First-principles data

amorphous In-Ga-Zn oxide (In:Ga:Zn = 4:1:1), 12 Zn atoms, defect-free, quenched sample 3 by r2SCAN (remark: not checked against measurements; a learned potential made the glass) → width (standard deviation) of the distribution of initial-state 1s shifts over zinc atoms 0.17 eV, lowest Zn 1s core-electron binding energy (CEBE) shift from the site average in the initial-state picture -0.26 eV, largest positive deviation of the initial-state Zn 1s core-electron binding energy (CEBE) from its mean over the atoms 0.26 eV